Computed values

Crystal & Space group & Theory & Remark & Result & experiment \\
\hline
BaAg2In5 & Immm & r²SCAN & - & bulk modulus 50 GPa & - \\
film of Sr$_{3}$BiN(110) on Zn$_{2}$SnO$_{4}$(100) [spinel (110)] & - & r²SCAN+rVV10 & - & work of separation 2.48 J/m²; shortest distance across 1.87 Å; interface dipole -2.91 eV & - \\
film of Ca$_{2}$AsI(10$\bar{1}$4) on CdZnTe$_{2}$(100) [zincblende (110)], fit 2 & - & r²SCAN+rVV10 & - & work of separation 0.586 J/m²; shortest distance across 2.64 Å; interface dipole -0.943 eV & - \\
Cu/InGaAs$_{2}$(110) & - & r²SCAN & - & interface energy 1.08 J/m² & - \\
hafnon (hafnium(IV) silicate) & - & r²SCAN & - & density 6.95 g/cm³; energy above competing phases -40 meV/atom; cohesive energy 7.18 eV/atom & density = 7 g/cm³ (hafnon, zircon type) \\
film of BaMoO$_{4}$(001) on WSe$_{2}$(0001) & - & r²SCAN+rVV10 & - & work of separation 0.300 J/m²; shortest distance across 3.11 Å; interface dipole -0.0121 eV & - \\
amorphous Al$_{0.9}$B$_{0.1}$O$_{0.6}$N$_{0.6}$ in contact with GaN & - & r²SCAN & a learned potential made the glass & insulator density 2.80 g/cm³; insulator's optical permittivity 3.37 & - \\
film of SrPd$_{2}$(111) on CuAlS$_{2}$(103) & - & r²SCAN+rVV10 & - & shortest distance across 2.30 Å; interface dipole -2.72 eV & - \\
MgS(100)/CuInSe$_{2}$(103) & - & r²SCAN+rVV10 with HSE06 band edges & - & valence offset (film less substrate) -1.42 eV; conduction offset (film less substrate) 1.67 eV & - \\
PtGe/GaP(110) & - & r²SCAN with HSE06 band edges & this method failed a lab check: a barrier's change between two contacts on one III–V crystal; this method failed a lab check: a barrier's change between two nitrides or other such compounds on Si or Ge & electron barrier 1.59 eV; hole barrier 0.640 eV & - \\
GaN/In0.0625Al0.5Ga0.4375N on GaN(10−10) & - & HSE06 + SOC & - & electron barrier from the first layer into the second 0.289 eV; calculated first layer's gap 3.22 eV; calculated second layer's gap 3.66 eV & - \\
film of CsBr(110) on MoSe$_{2}$(0001) & - & r²SCAN+rVV10 & - & work of separation 0.253 J/m²; shortest distance across 3.65 Å; interface dipole -0.225 eV & - \\
Mo$_{x}$W$_{1-x}$Te$_{2}$ (x = 0.75)/GaS vdW heterojunction & - & r²SCAN+rVV10 with HSE06 band edges & this method failed a lab check: barrier for holes & hole barrier from the lower sheet into the upper -1.84 eV & - \\
GaAs$_{1-x}$P$_{x}$ (x = 0.4375)/Al$_{0.1875}$Ga$_{0.8125}$As$_{0.125}$P$_{0.875}$ heterojunction on GaAs(001) & - & HSE06 + SOC & - & electron barrier from the first layer into the second -0.205 eV; hole barrier from the first layer into the second 0.226 eV; calculated first layer's gap 1.67 eV; calculated second layer's gap 1.69 eV & - \\
C54 titanium digermanide & - & r²SCAN & - & bulk modulus 122 GPa & - \\
film of Y$_{2}$C(0001) on RhF$_{3}$(0001) & - & r²SCAN+rVV10 & this method failed a lab check: work of separation & work of separation 6.63 J/m² & - \\